Relaxed structures from a DFT study of these cases:
- an O vacancy with added 2 F near the interface of orthorhombic HfO2(100) on amorphous SiO2
- an O vacancy near the interface of orthorhombic HfO2(100) on amorphous SiO2

They can include metastable forms and reference structures, such as a clean host or a free molecule. Learned potentials proposed many of the starting structures, and made any amorphous part.

A periodic cell (F2Hf50O173Si37, charge +2), relaxed in r2SCAN:
262
Lattice="11.2608 0 0 0.0512 11.2991 0 0 0 25.829" pbc="T T T"
O 11.146 10.241 0.023
O 6.696 1.081 0.12
O 2.845 6.026 0.166
O 4.919 7.662 0.203
O 9.266 1.895 0.288
O 0.315 6.76 0.316
O 7.225 8.846 0.264
O 4.851 4.138 0.41
O 2.437 10.922 0.385
Hf 2.411 1.841 0.929
Hf 9.073 4.105 0.911
Hf 1.072 4.953 0.918
Hf 3.538 9.294 1.055
Hf 4.615 5.884 1.241
Hf 11.251 8.582 1.154
Hf 6.806 10.695 1.226
Hf 5.885 2.785 1.321
Hf 10.43 0.611 1.413
Hf 8.196 7.381 1.38
O 8.757 10.694 1.74
O 4.231 1.59 1.779
O 10.862 3.676 1.824
O 6.55 6.176 1.852
O 1.848 8.418 1.882
O 0.955 1.089 2.449
O 7.683 3.316 2.393
O 2.027 3.397 2.424
O 5.34 10.06 2.399
O 9.903 7.899 2.532
O 8.867 5.58 2.55
O 4.162 7.89 2.622
O 6.485 1.015 2.695
O 3.263 5.569 2.654
O 11.008 10.187 2.654
O 0.74 6.089 2.932
O 5.313 3.95 3.037
O 7.493 8.601 2.999
O 3.033 10.666 3.024
O 9.778 1.606 3.114
Hf 4.614 0.514 3.571
Hf 0.277 2.835 3.576
Hf 7.04 5.087 3.595
Hf 2.428 7.293 3.573
Hf 9.245 9.659 3.67
Hf 5.64 8.556 3.929
Hf 1.273 10.832 3.949
Hf 7.931 1.806 3.974
Hf 3.434 4.047 3.975
Hf 10.278 6.274 3.969
O 3.478 1.941 4.453
O 10.312 4.207 4.505
O 5.814 6.489 4.458
O 1.254 8.74 4.483
O 8.06 11.046 4.509
O 0.518 1.286 5.027
O 7.289 3.552 5.036
O 9.541 8.072 5.021
O 5.05 10.316 5.023
O 2.746 5.796 5.088
O 1.676 3.53 5.194
O 8.443 5.799 5.168
O 3.929 8.043 5.212
O 10.666 10.342 5.222
O 6.138 1.297 5.259
O 4.658 4.232 5.705
O 0.165 6.494 5.711
O 6.916 8.784 5.688
O 2.444 11.027 5.725
O 9.125 2.005 5.755
Hf 2.312 1.79 6.23
Hf 9.085 4.066 6.229
Hf 4.586 6.309 6.211
Hf 0.079 8.595 6.207
Hf 6.83 10.862 6.221
Hf 8.104 7.385 6.526
Hf 10.348 0.628 6.56
Hf 5.868 2.87 6.6
Hf 1.375 5.103 6.592
Hf 3.657 9.624 6.565
O 6.424 6.173 7.083
O 1.923 8.493 7.102
O 8.653 10.786 7.132
O 4.131 1.726 7.17
O 10.898 3.939 7.161
O 0.852 1.139 7.612
O 3.164 5.624 7.636
O 9.872 7.933 7.607
O 7.641 3.413 7.693
O 5.432 10.191 7.678
O 8.778 5.647 7.79
O 4.296 7.919 7.795
O 11.036 10.161 7.756
O 6.527 1.148 7.869
O 1.991 3.38 7.883
O 0.779 6.236 8.315
O 7.532 8.485 8.309
O 3.093 10.749 8.331
O 9.755 1.707 8.447
O 5.282 3.93 8.393
Hf 2.521 7.364 8.77
Hf 9.173 9.73 8.794
Hf 4.74 0.642 8.868
Hf 0.185 2.9 8.892
Hf 6.965 5.168 8.855
Hf 10.182 6.385 9.11
Hf 1.244 10.827 9.058
Hf 5.741 8.636 9.214
Hf 7.888 1.914 9.287
Hf 3.457 4.016 9.261
O 5.711 6.553 9.631
O 1.327 8.785 9.666
O 10.311 4.352 9.828
O 3.493 1.958 9.861
O 8.115 11.195 9.908
O 0.585 1.213 10.165
O 2.753 5.79 10.18
O 9.608 8.148 10.184
O 10.636 10.365 10.218
O 5.029 10.383 10.35
O 6.046 1.44 10.434
O 7.32 3.674 10.408
O 8.409 5.973 10.367
O 3.886 8.095 10.424
O 1.608 3.52 10.57
O 6.954 8.923 10.888
O 4.639 4.25 11.029
O 0.1 6.615 10.96
O 2.456 10.925 10.994
O 9.171 2.189 11.149
Hf 0.088 8.666 11.257
Hf 2.254 1.635 11.439
Hf 4.527 6.288 11.364
Hf 10.262 0.595 11.546
Hf 9.013 4.309 11.497
Hf 6.665 11.085 11.591
Hf 1.268 5.251 11.763
Hf 8.228 7.615 11.771
Hf 3.663 9.534 11.832
O 6.42 6.39 12.116
Hf 5.967 3.008 12.217
F 1.936 8.414 12.251
O 8.739 10.746 12.258
F 0.397 10.382 12.373
O 10.845 4.02 12.486
O 0.448 1.564 12.676
O 2.978 5.98 12.704
O 9.897 8.492 12.795
O 6.558 1.284 12.88
O 3.437 1.209 13.002
O 8.844 5.931 12.966
O 4.651 7.826 13.025
O 5.061 10.518 13.014
O 1.958 3.49 13.248
O 7.538 3.924 13.21
Si 0.375 2.987 13.435
O 7.287 8.385 13.435
Si 6.122 7.31 13.494
O 9.51 11.054 13.485
O 4.631 3.564 13.629
O 0.78 6.011 13.649
Si 4.007 0.088 14.017
Si 7.879 5.276 14.138
Si 10.046 9.487 14.072
O 2.868 10.197 14.118
Si 2.252 6.308 14.189
Si 3.229 3.703 14.386
O 6.535 6.142 14.58
O 0.309 9.301 14.571
O 11.082 2.819 14.888
O 2.449 7.733 14.903
Si 1.867 9.226 15.036
O 2.945 5.142 15.083
O 9.024 9.363 15.279
O 4.477 0.622 15.47
O 2.843 2.568 15.478
O 8.728 5.079 15.489
O 0.384 0.383 15.937
Si 11.043 1.855 16.184
Si 4.005 1.913 16.402
O 9.483 1.657 16.537
O 5.071 3.137 16.548
O 9.719 7.304 16.63
O 1.84 9.666 16.59
Si 9.437 5.728 16.81
Si 9.245 8.838 16.794
O 10.79 4.914 17.125
Si 0.59 10.563 17.131
O 0.594 2.598 17.356
O 7.489 3.097 17.352
O 10.483 9.716 17.377
O 7.842 9.013 17.591
Si 8.669 2.141 17.848
Si 6.024 3.571 17.796
O 3.548 1.495 17.897
Si 11.068 3.728 18.205
O 6.069 5.139 18.229
O 8.594 5.548 18.151
O 0.87 0.049 18.494
O 8.05 0.852 18.584
O 9.714 2.999 18.757
Si 7.079 8.835 19.034
O 5.535 2.7 19.062
Si 7.327 5.759 19.097
O 5.456 8.977 19.191
Si 4.189 1.858 19.366
O 0.706 4.228 19.413
O 7.324 7.314 19.484
O 1.213 6.845 19.657
Si 0.336 10.926 19.949
Si 8.415 0.081 19.958
O 0.547 9.343 19.995
O 7.74 9.94 20.015
O 10.042 11.216 20.044
O 4.62 0.506 20.111
O 3.269 2.684 20.425
Si 1.16 5.4 20.391
O 3.046 8.658 20.352
O 7.504 4.955 20.478
Si 1.508 8.188 20.522
Si 4.641 8.72 20.592
O 2.644 5.142 20.946
O 1.008 0.444 21.116
O 7.992 1.024 21.172
O 5.09 4.364 21.201
O 5.142 7.374 21.339
Si 3.574 3.938 21.441
Si 4.663 0.136 21.694
O 0.166 5.482 21.669
O 5.003 9.861 21.685
Si 6.577 4.592 21.75
O 1.029 7.925 22.053
O 3.268 0.439 22.392
Si 7.233 1.647 22.416
O 7.16 3.247 22.396
Si 1.696 0.671 22.541
O 5.768 0.986 22.505
Si 0.421 6.612 22.803
O 6.489 5.767 22.864
Si 5.442 7.003 22.886
O 3.393 3.706 23.04
O 1.406 2.151 23.133
O 10.32 6.768 23.648
O 1.221 10.89 23.642
O 4.065 6.68 23.656
O 6.153 8.225 23.71
O 8.105 1.331 23.754
O 1.579 6.215 23.845
Si 2.528 2.856 24.109
Si 2.788 6.957 24.637
O 3.33 1.744 24.949
O 2.614 8.487 25.143
Si 7.908 1.903 25.225
Si 10.123 6.433 25.229
Si 5.858 8.69 25.206
Si 1.139 11.074 25.222
O 1.877 3.575 25.473
O 10.626 4.776 25.476
O 7.418 3.408 25.579
O 5.187 10.114 25.603
O 0.589 1.245 25.753
O 8.585 5.885 25.785
O 9.63 7.985 25.821

A periodic cell (F2Hf50O173Si37, charge +2), relaxed in r2SCAN:
262
Lattice="11.2608 0 0 0.0512 11.2991 0 0 0 25.829" pbc="T T T"
O 11.157 10.239 0.034
O 6.7 1.083 0.138
O 2.858 6.02 0.176
O 4.925 7.649 0.211
O 9.265 1.907 0.313
O 0.319 6.759 0.331
O 7.227 8.843 0.269
O 4.845 4.133 0.43
O 2.447 10.918 0.391
Hf 2.414 1.842 0.926
Hf 9.072 4.113 0.936
Hf 1.077 4.945 0.911
Hf 3.538 9.278 1.048
Hf 11.244 8.581 1.17
Hf 6.8 10.691 1.237
Hf 5.883 2.786 1.345
Hf 4.615 5.877 1.266
Hf 10.429 0.611 1.425
Hf 8.194 7.384 1.391
O 4.226 1.589 1.79
O 10.864 3.688 1.839
O 8.753 10.696 1.754
O 6.55 6.181 1.869
O 1.843 8.426 1.891
O 7.677 3.322 2.417
O 2.025 3.399 2.427
O 5.325 10.062 2.403
O 0.95 1.092 2.457
O 9.892 7.904 2.546
O 8.861 5.587 2.571
O 4.153 7.893 2.638
O 6.479 1.013 2.719
O 3.249 5.576 2.673
O 10.998 10.19 2.68
O 0.732 6.105 2.954
O 7.482 8.615 3.011
O 9.773 1.612 3.124
O 5.301 3.964 3.052
O 3.02 10.673 3.054
Hf 4.599 0.515 3.587
Hf 0.27 2.837 3.588
Hf 7.031 5.094 3.619
Hf 2.412 7.301 3.585
Hf 9.235 9.661 3.692
Hf 5.627 8.565 3.944
Hf 7.926 1.81 3.995
Hf 3.421 4.053 3.991
Hf 10.27 6.281 3.987
Hf 1.262 10.834 3.972
O 3.476 1.951 4.474
O 10.3 4.214 4.517
O 5.798 6.497 4.477
O 1.243 8.74 4.51
O 8.067 11.051 4.542
O 0.505 1.287 5.037
O 7.276 3.556 5.049
O 9.529 8.075 5.04
O 5.043 10.322 5.036
O 2.734 5.807 5.111
O 1.665 3.537 5.21
O 8.428 5.809 5.194
O 3.921 8.058 5.246
O 6.14 1.299 5.295
O 10.668 10.334 5.275
O 4.647 4.247 5.724
O 0.154 6.502 5.736
O 6.908 8.794 5.705
O 9.12 2.012 5.77
O 2.436 11.036 5.751
Hf 2.289 1.792 6.249
Hf 9.079 4.071 6.244
Hf 4.561 6.322 6.23
Hf 0.07 8.59 6.244
Hf 6.824 10.858 6.25
Hf 10.326 0.626 6.596
Hf 5.839 2.874 6.615
Hf 1.365 5.112 6.617
Hf 8.089 7.401 6.552
Hf 3.636 9.639 6.593
O 6.395 6.208 7.104
O 1.909 8.514 7.138
O 4.106 1.73 7.195
O 10.895 3.96 7.175
O 8.632 10.783 7.186
O 0.837 1.128 7.622
O 9.85 7.934 7.626
O 7.607 3.436 7.691
O 3.156 5.636 7.677
O 5.397 10.206 7.686
O 8.749 5.655 7.808
O 6.5 1.151 7.919
O 1.989 3.377 7.908
O 4.275 7.948 7.85
O 10.983 10.171 7.864
O 0.779 6.243 8.335
O 9.742 1.74 8.42
O 5.25 3.94 8.419
O 7.498 8.519 8.355
O 3.063 10.763 8.401
Hf 2.516 7.383 8.824
Hf 4.712 0.647 8.9
Hf 0.191 2.876 8.909
Hf 6.917 5.217 8.865
Hf 9.161 9.71 8.866
Hf 10.176 6.366 9.111
Hf 1.212 10.801 9.146
Hf 7.889 1.963 9.255
Hf 3.425 4.031 9.298
Hf 5.677 8.682 9.267
O 5.676 6.607 9.672
O 1.244 8.725 9.665
O 10.306 4.343 9.826
O 3.508 1.937 9.958
O 8.214 11.243 9.956
O 0.563 1.215 10.158
O 2.731 5.812 10.232
O 9.611 8.107 10.201
O 5.083 10.448 10.341
O 7.28 3.729 10.376
O 8.388 5.971 10.37
O 6.141 1.483 10.535
O 10.655 10.309 10.459
O 1.615 3.5 10.596
O 3.853 8.197 10.559
O 7.024 8.98 10.936
O 9.094 2.24 11.048
O 4.643 4.301 11.032
O 0.07 6.539 10.995
O 2.226 10.797 11.124
Hf 0.092 8.573 11.294
Hf 4.462 6.392 11.41
Hf 2.213 1.542 11.494
Hf 9.013 4.301 11.471
Hf 6.727 10.998 11.543
Hf 10.035 0.619 11.625
Hf 1.259 5.188 11.814
Hf 8.2 7.551 11.811
Hf 5.928 3.071 12.041
O 6.384 6.365 12.123
Hf 3.561 9.623 12.235
F 1.852 8.248 12.273
O 10.829 3.922 12.494
O 0.388 1.439 12.649
O 8.575 10.819 12.573
O 3.012 5.821 12.781
O 9.904 8.283 12.812
O 3.579 0.854 12.857
O 6.199 1.254 13.029
O 8.807 5.831 12.965
O 4.633 7.758 13.118
O 5.321 10.339 13.091
F 11.088 10.32 13.109
O 1.941 3.254 13.227
O 7.484 3.831 13.157
O 9.031 0.66 13.381
Si 0.321 2.849 13.434
O 4.56 3.326 13.531
O 7.317 8.239 13.528
Si 6.106 7.217 13.553
Si 4.92 0.524 13.75
O 0.824 5.821 13.736
O 2.749 9.791 14.046
Si 7.837 5.155 14.122
Si 10.335 9.182 14.086
Si 2.306 6.071 14.294
Si 3.203 3.453 14.364
O 6.479 5.986 14.579
O 0.406 8.623 14.743
O 11.048 2.671 14.89
O 2.935 4.839 15.13
O 2.624 7.394 15.132
Si 1.977 8.878 15.123
O 9.23 9.553 15.164
O 4.86 0.703 15.358
O 2.883 2.274 15.423
O 8.712 4.967 15.451
O 0.405 0.252 15.958
Si 11.034 1.716 16.203
Si 4.139 1.819 16.346
O 9.559 7.308 16.413
O 5.027 3.184 16.494
O 9.481 1.516 16.588
O 1.903 9.508 16.616
Si 9.425 5.723 16.715
Si 9.256 8.884 16.677
O 10.808 4.944 17.027
Si 0.668 10.426 17.134
O 7.477 3.085 17.228
O 0.564 2.557 17.333
O 10.543 9.587 17.382
O 7.841 9.104 17.459
Si 6.031 3.605 17.704
O 3.718 1.358 17.837
Si 8.64 2.151 17.814
Si 11.054 3.751 18.119
O 6.102 5.175 18.119
O 8.636 5.562 18.093
O 1.037 11.213 18.491
O 7.952 0.959 18.648
O 9.679 3.065 18.671
Si 7.095 8.886 18.924
O 5.566 2.76 18.996
Si 7.345 5.793 19.005
O 5.475 9.025 19.161
Si 4.278 1.84 19.311
O 0.671 4.274 19.337
O 7.34 7.358 19.335
O 1.238 6.868 19.664
Si 8.435 0.102 19.929
O 7.801 9.941 19.924
Si 0.351 10.913 19.932
O 10.072 11.294 19.863
O 4.759 0.54 20.112
O 0.497 9.332 20.115
O 3.299 2.65 20.337
O 3.06 8.701 20.34
O 7.482 5.017 20.406
Si 1.155 5.402 20.355
Si 1.532 8.197 20.552
Si 4.665 8.752 20.567
O 2.633 5.09 20.896
O 0.97 0.454 21.118
O 8.064 0.914 21.25
O 5.088 4.345 21.157
O 5.157 7.398 21.314
Si 3.577 3.894 21.382
Si 4.704 0.159 21.691
Si 6.581 4.595 21.678
O 0.179 5.477 21.651
O 5.03 9.88 21.676
O 1.117 7.882 22.092
O 3.275 0.46 22.325
O 7.208 3.244 22.275
Si 7.268 1.648 22.41
Si 1.701 0.667 22.526
O 5.792 1.006 22.531
O 6.482 5.752 22.814
Si 0.453 6.579 22.81
Si 5.445 6.998 22.859
O 3.399 3.66 22.987
O 1.401 2.139 23.133
O 4.068 6.673 23.634
O 1.258 10.884 23.645
O 10.349 6.758 23.654
O 6.159 8.202 23.712
O 8.118 1.388 23.772
O 1.591 6.157 23.869
Si 2.534 2.847 24.09
Si 2.801 6.934 24.634
O 3.332 1.74 24.943
O 2.623 8.465 25.141
Si 10.132 6.432 25.236
Si 5.863 8.676 25.206
Si 1.149 11.072 25.225
Si 7.907 1.919 25.251
O 1.886 3.575 25.458
O 10.625 4.773 25.487
O 7.41 3.42 25.611
O 5.189 10.1 25.602
O 0.592 1.24 25.758
O 8.59 5.889 25.799
O 9.634 7.984 25.826

A periodic cell (F2Hf50O173Si37, charge +1, net moment 1 μB), relaxed in r2SCAN:
262
Lattice="11.2608 0 0 0.0512 11.2991 0 0 0 25.829" pbc="T T T"
O 9.629 7.978 0.013
O 11.148 10.225 0.031
O 6.686 1.08 0.135
O 2.865 6.009 0.175
O 4.933 7.629 0.223
O 9.252 1.902 0.302
O 0.322 6.757 0.338
O 7.226 8.84 0.277
O 4.839 4.132 0.425
O 2.432 10.905 0.396
Hf 2.394 1.834 0.941
Hf 9.06 4.112 0.944
Hf 1.078 4.941 0.922
Hf 3.536 9.275 1.062
Hf 11.235 8.578 1.186
Hf 6.786 10.689 1.241
Hf 5.867 2.784 1.349
Hf 4.607 5.863 1.291
Hf 10.412 0.608 1.427
Hf 8.184 7.378 1.407
O 4.21 1.591 1.793
O 10.852 3.683 1.834
O 8.737 10.695 1.751
O 6.543 6.177 1.88
O 1.84 8.418 1.888
O 7.658 3.32 2.418
O 2.007 3.395 2.426
O 5.31 10.054 2.403
O 0.933 1.089 2.452
O 8.847 5.583 2.58
O 4.142 7.88 2.646
O 9.879 7.901 2.559
O 6.456 1.013 2.716
O 3.212 5.57 2.674
O 10.984 10.188 2.67
O 5.278 3.984 3.042
O 0.71 6.104 2.961
O 7.465 8.607 3.017
O 3.007 10.671 3.044
O 9.751 1.61 3.118
Hf 4.583 0.512 3.596
Hf 0.249 2.839 3.597
Hf 7.016 5.094 3.637
Hf 2.398 7.297 3.601
Hf 9.219 9.66 3.701
Hf 7.903 1.807 4.002
Hf 3.401 4.056 4.009
Hf 10.252 6.277 4.007
Hf 5.614 8.556 3.959
Hf 1.248 10.834 3.971
O 3.46 1.954 4.467
O 10.273 4.211 4.514
O 5.785 6.492 4.494
O 1.222 8.74 4.507
O 8.032 11.046 4.528
O 0.489 1.284 5.022
O 5.022 10.316 5.035
O 7.248 3.554 5.054
O 2.713 5.807 5.122
O 9.501 8.075 5.053
O 1.646 3.538 5.209
O 8.408 5.804 5.215
O 3.899 8.052 5.248
O 10.645 10.336 5.239
O 6.117 1.298 5.296
O 4.623 4.243 5.732
O 0.137 6.503 5.74
O 6.879 8.786 5.715
O 2.427 11.033 5.738
O 9.094 2.013 5.757
Hf 0.043 8.596 6.244
Hf 2.278 1.794 6.255
Hf 9.05 4.065 6.267
Hf 4.53 6.324 6.262
Hf 6.79 10.858 6.259
Hf 10.302 0.624 6.579
Hf 5.816 2.871 6.64
Hf 1.335 5.113 6.642
Hf 8.051 7.392 6.582
Hf 3.621 9.636 6.607
O 6.366 6.196 7.139
O 1.891 8.521 7.138
O 8.607 10.776 7.146
O 4.088 1.729 7.198
O 10.873 3.939 7.153
O 0.81 1.125 7.589
O 9.821 7.929 7.636
O 7.592 3.422 7.71
O 3.119 5.639 7.691
O 5.378 10.204 7.695
O 8.729 5.655 7.841
O 4.266 7.924 7.85
O 10.964 10.161 7.783
O 6.469 1.154 7.926
O 1.964 3.368 7.903
O 0.731 6.236 8.348
O 9.713 1.713 8.404
O 5.229 3.95 8.424
O 7.452 8.504 8.373
O 3.046 10.764 8.38
Hf 9.126 9.694 8.827
Hf 4.704 0.635 8.935
Hf 0.16 2.868 8.903
Hf 6.916 5.194 8.892
Hf 2.467 7.409 8.851
Hf 1.182 10.797 9.095
Hf 10.143 6.411 9.171
Hf 7.872 1.903 9.296
Hf 3.401 4.019 9.311
Hf 5.63 8.684 9.317
O 1.144 8.733 9.654
O 10.29 4.353 9.796
O 5.729 6.599 9.792
O 3.479 1.938 9.944
O 8.09 11.161 9.887
O 0.571 1.225 10.107
O 2.711 5.802 10.24
O 9.511 8.137 10.241
O 10.583 10.363 10.296
O 7.273 3.694 10.394
O 8.334 5.949 10.422
O 3.78 8.181 10.444
O 5.018 10.44 10.353
O 6.127 1.477 10.591
O 1.578 3.517 10.581
O 4.613 4.268 11.032
O 0.029 6.573 11.013
O 2.156 10.831 11.046
O 9.134 2.169 11.054
O 6.883 8.883 11.069
Hf 11.235 8.671 11.338
Hf 9.037 4.226 11.432
Hf 4.429 6.373 11.404
Hf 2.151 1.569 11.454
Hf 6.744 10.962 11.635
Hf 10.005 0.448 11.654
Hf 1.226 5.235 11.808
Hf 8.076 7.467 11.933
Hf 5.952 3.088 12.096
F 1.805 8.29 12.194
Hf 3.472 9.72 12.163
O 10.843 3.932 12.47
O 6.126 6.079 12.51
O 8.476 11.063 12.542
O 0.307 1.444 12.64
O 3.508 0.812 12.822
O 2.994 5.876 12.803
F 4.448 7.964 12.803
O 9.771 8.166 12.842
O 10.972 10.236 12.845
O 8.829 5.702 12.937
O 6.108 1.283 13.079
O 5.27 10.334 13.106
O 1.945 3.238 13.19
O 7.718 3.582 13.193
Si 0.324 2.857 13.406
O 4.549 3.358 13.558
Si 4.839 0.506 13.75
O 0.791 5.812 13.727
O 7.24 7.947 13.713
Si 6.235 6.756 14.042
Si 10.286 9.248 13.967
O 2.696 9.813 14.001
Si 8.187 4.847 14.181
Si 2.264 6.088 14.303
Si 3.174 3.469 14.358
O 0.321 8.687 14.722
O 11.103 2.72 14.884
O 6.908 5.535 14.887
O 4.944 6.961 15.022
O 2.858 4.836 15.136
O 2.489 7.429 15.122
Si 1.89 8.926 15.071
O 9.184 9.592 15.088
O 4.768 0.673 15.364
O 2.839 2.288 15.415
O 9.242 4.78 15.396
O 0.398 0.313 15.944
Si 11.066 1.785 16.203
Si 4.082 1.81 16.339
O 9.577 7.313 16.352
O 5.002 3.155 16.482
O 9.505 1.598 16.566
Si 9.237 8.896 16.577
O 1.857 9.55 16.575
Si 9.575 5.732 16.696
Si 0.622 10.457 17.094
O 7.466 3.086 17.213
O 0.586 2.62 17.342
O 10.961 5.113 17.262
O 10.488 9.631 17.326
O 7.819 9.089 17.375
Si 6.008 3.587 17.68
O 3.657 1.376 17.841
Si 8.664 2.201 17.807
O 8.57 5.53 17.922
O 6.055 5.153 18.108
Si 11.114 3.787 18.197
O 0.984 11.242 18.461
O 8.023 0.986 18.645
O 9.693 3.126 18.666
Si 7.1 8.869 18.846
Si 7.344 5.779 18.914
O 5.56 2.728 18.974
O 5.484 8.995 19.136
Si 4.256 1.836 19.303
O 7.368 7.341 19.256
O 0.734 4.172 19.467
O 1.28 6.817 19.686
O 7.806 9.93 19.84
Si 8.451 0.081 19.911
Si 0.368 10.885 19.917
O 10.084 11.246 19.932
O 0.549 9.3 20.037
O 4.717 0.517 20.087
O 7.506 5.019 20.33
O 3.314 2.652 20.361
Si 1.196 5.369 20.417
O 3.091 8.676 20.359
Si 1.559 8.172 20.54
Si 4.701 8.74 20.557
O 2.673 5.093 20.977
O 1.014 0.406 21.105
O 8.042 0.855 21.246
O 5.125 4.325 21.155
O 5.196 7.392 21.314
Si 3.618 3.88 21.415
Si 6.632 4.598 21.624
O 5.088 9.88 21.65
Si 4.71 0.151 21.669
O 0.193 5.478 21.687
O 1.1 7.903 22.078
O 7.277 3.245 22.205
O 3.291 0.405 22.343
Si 7.271 1.651 22.382
Si 1.718 0.639 22.524
O 5.774 1.054 22.485
O 6.537 5.747 22.773
Si 0.46 6.602 22.825
Si 5.48 6.979 22.856
O 3.45 3.628 23.016
O 1.433 2.123 23.114
O 4.104 6.641 23.634
O 1.248 10.876 23.647
O 10.358 6.775 23.67
O 6.176 8.182 23.724
O 8.09 1.395 23.762
O 1.613 6.183 23.863
Si 2.548 2.827 24.101
Si 2.836 6.928 24.636
O 3.325 1.714 24.96
O 2.662 8.46 25.133
Si 7.89 1.92 25.246
Si 10.132 6.431 25.25
Si 5.863 8.659 25.217
Si 1.138 11.063 25.229
O 1.884 3.565 25.455
O 10.622 4.774 25.491
O 7.398 3.42 25.609
O 5.187 10.085 25.601
O 0.579 1.232 25.753
O 8.586 5.885 25.804
